First-principles data

compound, symmetry, system, theory, remark, result
Rb2Na3Br5, C2/m, "(010) surface, 8.9 Å film", HSE12s, -, E_vac − E_CBM 1.78 eV
fcc NpH2, -, -, r2SCAN+SOC, not the ground state, magnetic moment per atom 1.12 μB per atom